DFT results

crystal & symmetry & functional & calculated E$_{gap}$ [eV] \\
\hline
BaSrSn$_2$Se$_6$ & Imm2, #44 & HSEsol & 0.22 \\